First-principles data

Hf on C's site in 3C-SiC (F-43m) (charge +2, Hf relaxed off the site, like an interstitial beside a vacancy) was studied in PBEsol (remark: from a small supercell, whose images affect the defect strongly), where its hafnium–carbon separation (3 closest C atoms neighbouring Hf or its initial position) equals 2.15 Å, its spring constant for stretching between hafnium and each of the 3 closest carbon atoms adjacent to it or to its initial position equals 10.8 eV/Å², its hafnium–silicon separation (3 closest Si atoms neighbouring Hf or its initial position) equals 2.36 Å, its spring constant for stretching between hafnium and each of the 3 closest silicon atoms adjacent to it or to its initial position equals 17.5 eV/Å², its 4th shortest Hf···Si contact distance among Si atoms adjacent to Hf or to its initial position equals 3.00 Å and its longitudinal spring constant between hafnium and its 4th nearest silicon atom among the neighbors of its relaxed and initial positions equals 1.5 eV/Å².